DFT results

- Au3 Hf2 (space group P4/nmm, #129): LDA DOS near E_F (about ±0.2 eV) 0.375 states/eV per atom